{"formula": "Na8Se3O", "sg": "#221", "xc": "PBEsol", "remark": "doubtful: the cell and its end members may not have kept one structure", "mixing enthalpy with respect to Fm-3m Na2O and Fm-3m Na2Se [meV/atom]": 67.17}